{"formula": "C8H3F2NO", "sg": "P212121, #19", "xc": "r2SCAN + spin-orbit coupling", "valence spin splitting [meV]": 0.00, "conduction spin splitting [meV]": 0.00}